Computed values

| crystal | symmetry | system | theory | remark | result |
|---|---|---|---|---|---|
| GeSc₂ | P6₃/mmc, no. 194 | - | PBEsol | - | electronic density of states near the Fermi level (within about 0.2 eV) 1.400 states/eV per atom; Hill shear modulus 39.88 GPa; VRH Young's modulus 103.8 GPa; elastic constant C11 140.9 GPa; elastic constant C12 96.16 GPa; elastic constant C13 39.18 GPa |
| Nb₂S₃Se₃Sn | P3m1, no. 156 | - | r2SCAN+D3(BJ) | - | electronic density of states near the Fermi level (within about 0.2 eV) 0.476 states/eV per atom |
| ε-OTi | - | -1.6% biaxial strain in the (10-10) plane | HSE06 | - | electronic density of states near the Fermi level (within about 0.2 eV) 0.061 states/eV per atom; E(ε) − E(0) 8.300 meV per atom; average of the two in-plane principal stresses (tension taken as positive) -8.364 GPa |
| VMo2W3 | P4/mmm | - | AM05 | - | electronic density of states near the Fermi level (within about 0.2 eV) 0.479 states/eV per atom |
| CoCuMo | P4/nmm, no. 129 | - | HSE06 | - | electronic density of states near the Fermi level (within about 0.2 eV) 0.320 states/eV per atom |
| GePb₅Sn₂ | Pm, no. 6 | +3% biaxial strain in the (001) plane | PBEsol+SOC | - | electronic density of states near the Fermi level (within about 0.2 eV) 0.186 states/eV per atom |
| LaNiSb | P6₃/mmc, no. 194 | - | r2SCAN | - | electronic density of states near the Fermi level (within about 0.2 eV) 0.425 states/eV per atom |
| BaGaGeZn₂ | I4mm, no. 107 | - | vdW-DF3-opt2 | - | electronic density of states near the Fermi level (within about 0.2 eV) 0.332 states/eV per atom |
| orthorhombic NiSi | Pnma, no. 62 | -1% biaxial strain in the (100) plane | LDA | - | electronic density of states near the Fermi level (within about 0.2 eV) 0.232 states/eV per atom; E(ε) − E(0) 2.347 meV per atom; average of the two in-plane principal stresses (tension taken as positive) -3.362 GPa |
| NaPt3B | P6/mmm | - | LDA | - | electronic density of states near the Fermi level (within about 0.2 eV) 0.292 states/eV per atom |
| W2CoPt | Pmm2 | - | LDA | - | electronic density of states near the Fermi level (within about 0.2 eV) 0.589 states/eV per atom; avg. Fermi velocity vF 4.470 10⁵ m/s |
| SiTiZn₂ | P4/mmm, no. 123 | -1% biaxial strain in the (001) plane | PBEsol | - | electronic density of states near the Fermi level (within about 0.2 eV) 0.313 states/eV per atom; avg. Fermi velocity vF 6.098 10⁵ m/s; E(ε) − E(0) 2.669 meV per atom; average of the two in-plane principal stresses (tension taken as positive) -2.897 GPa |
| MgRh5 | P-62m | - | LDA (VWN) | - | electronic density of states near the Fermi level (within about 0.2 eV) 1.240 states/eV per atom |
| beta-MoGe2 | I4/mmm | +3% shear strain between [001] and [100] | MS-B86bl | - | electronic density of states near the Fermi level (within about 0.2 eV) 0.186 states/eV per atom; avg. Fermi velocity vF 4.105 10⁵ m/s; E(ε) − E(0) 7.749 meV per atom; σ_shear 5.207 GPa |
| GeRh₂Sb | Pmc2₁, no. 26 | - | PBEsol | - | electronic density of states near the Fermi level (within about 0.2 eV) 0.180 states/eV per atom; Hill shear modulus 75.10 GPa; VRH Young's modulus 195.2 GPa; isotropic Poisson ratio (VRH) 0.299; polycrystalline longitudinal sound velocity 5.135 km s⁻¹; polycrystalline transverse sound velocity 2.748 km s⁻¹ |
| MgZrNi2 | Fm-3m | +2.25% shear strain between [001] and [110] | PBEsol+SOC | - | electronic density of states near the Fermi level (within about 0.2 eV) 0.717 states/eV per atom; avg. Fermi velocity vF 4.442 10⁵ m/s |
| In₂Se | P3̄m1, no. 164 | -1.5% biaxial strain in the (11-20) plane | HSEsol | - | electronic density of states near the Fermi level (within about 0.2 eV) 0.278 states/eV per atom; avg. Fermi velocity vF 9.198 10⁵ m/s |
| Ge₃Pt₆Si | C2/m, no. 12 | +1.6% uniaxial strain along [100] | LDA | - | electronic density of states near the Fermi level (within about 0.2 eV) 0.382 states/eV per atom; E(ε) − E(0) 1.702 meV per atom; σ (uniaxial, tension positive) 2.162 GPa |
| C₂SbSiTa₄ | P6̄m2, no. 187 | - | HSE06 | - | electronic density of states near the Fermi level (within about 0.2 eV) 0.314 states/eV per atom |
| Ca₂Pd₂Si | Immm, no. 71 | on the lattice of La2Pd2Si | rev-vdW-DF2 | doubtful | electronic density of states near the Fermi level (within about 0.2 eV) 0.543 states/eV per atom |
| In₂PTi₆ | P6̄2m, no. 189 | - | HSE06 | - | electronic density of states near the Fermi level (within about 0.2 eV) 0.432 states/eV per atom |
| ScTe | P6₃/mmc, no. 194 | - | HLE17 | - | electronic density of states near the Fermi level (within about 0.2 eV) 0.801 states/eV per atom |
| Ba₂CuNi | R3m, no. 160 | - | LDA | - | electronic density of states near the Fermi level (within about 0.2 eV) 1.011 states/eV per atom; avg. Fermi velocity vF 2.682 10⁵ m/s |
| CGeSi₂ | P6₃mc, no. 186 | - | r2SCAN | - | electronic density of states near the Fermi level (within about 0.2 eV) 0.145 states/eV per atom |
| CaPt₂Zr | P4/mmm, no. 123 | - | HSEsol | doubtful | electronic density of states near the Fermi level (within about 0.2 eV) 0.447 states/eV per atom; avg. Fermi velocity vF 6.151 10⁵ m/s |
| AlGe | Cm, no. 8 | - | optB88-vdW | - | electronic density of states near the Fermi level (within about 0.2 eV) 0.213 states/eV per atom; avg. Fermi velocity vF 10.04 10⁵ m/s |
| InPbS3 | P-31m | - | LDA | - | electronic density of states near the Fermi level (within about 0.2 eV) 0.050 states/eV per atom |
| NbO | Pm3̄m, no. 221 | at 2.5 GPa | HSE03 | - | electronic density of states near the Fermi level (within about 0.2 eV) 0.279 states/eV per atom |
| Ag₂BaGaSn | Imm2, no. 44 | - | r2SCAN+SOC | - | electronic density of states near the Fermi level (within about 0.2 eV) 0.403 states/eV per atom |
| Ge₂LaMnPd | I4̄m2, no. 119 | +2% biaxial strain in the (110) plane, other dimensions held | LDA | - | electronic density of states near the Fermi level (within about 0.2 eV) 0.564 states/eV per atom; spin polarisation in the vicinity of the Fermi level -4.38 %; maximum site-projected spin moment 3.401 μ_B |
| F₆YZr | Fm3̄m, no. 225 | +1.5% uniaxial strain along [110] | r2SCAN | - | electronic density of states near the Fermi level (within about 0.2 eV) 0.971 states/eV per atom; E(ε) − E(0) -0.157 meV per atom; σ (uniaxial, tension positive) -0.110 GPa |
| Au₂GaSrZn | I4̄m2, no. 119 | - | TM | - | electronic density of states near the Fermi level (within about 0.2 eV) 0.468 states/eV per atom |